DFT results

V_O point defect at the 180° DW on (010) in o-HfO2 (Pca2_1), with the tetragonal pattern reversed and the polar layers in register, which is locally Pbca, at +1% biaxial strain across the polar axis, charge +2, defect at (0.25, 0.75, 0.25) of the non-polar parent's cell, 3-fold O site, one defect per 53 Å² of wall, wall moving with oxygen crossing the cation plane by HSE06 on r2SCAN+rVV10 geometries (remark: not checked against measurements) => barrier for the same area of wall without the defect 0.973 eV